Calculated properties

[r²SCAN+D3(BJ)-ATM] cubic SrCl2, (001) biaxial strain, ε = -2% (remark: doubtful): electron effective mass m* = 0.71 m₀
[DFT (PBEsol)] PbAl2TiO6 (I-42m), pressurized to 20 GPa (remark: doubtful): electron effective mass m* = 1.37 m₀
[DFT (PBE)] AlBi2FeO6 (R3) (remark: doubtful): electron effective mass m* = 8.00 m₀
[GFN1-xTB (tight binding)] PbGeSi4N8 (I-4): electron effective mass m* = 0.85 m₀
[DFT (r2SCAN)] ordered Hf0.25Zr0.25Ti0.5S2 (Cmm2) (remark: doubtful): electron effective mass m* = 0.32 m₀
[PBE+D3] ordered AlTe0.375Se0.375S0.25 (Pm): electron effective mass m* = 0.56 m₀
[DFT (LDA)] ordered SnS1.25Se0.75 (Pm), Pm atomic arrangement with 50% mixed pairs (remark: doubtful): electron effective mass m* = 0.32 m₀
[DFT (PBE)] KLaSn2O6 (P4/mmm): electron effective mass m* = 0.19 m₀
[DFT (PBE)] Cd4HgZnS6 (Cm), pressurized to 3 GPa: electron effective mass m* = 0.11 m₀
[DFT (r2SCAN)] ordered Ge0.75Si0.25O2 (P2/m): electron effective mass m* = 0.31 m₀
[DFT (PBEsol)] InGaO3 (R3c), +3% axial strain in the [0001] direction: electron effective mass m* = 0.18 m₀
[LAK] Li2NbBiO6 (R3), +2% strain along the [0001] axis, no transverse cell relaxation: electron effective mass m* = 0.69 m₀
[rev-vdW-DF2] AlB4N3As2 (Cm), pressurized to 1 GPa (remark: doubtful): electron effective mass m* = 0.46 m₀
[PBE+D3(BJ)] Mg2CaHgO4 (R3m): electron effective mass m* = 0.36 m₀
[DFT (LDA)] CaHf2O5 (Cmcm): electron effective mass m* = 2.01 m₀
[DFT (LDA)] HfTi2SiO8 (Pm), +1.5% axial strain in the [010] direction (remark: doubtful: the differences between the cells may be largely numerical noise or rounding): electron effective mass m* = 1.10 m₀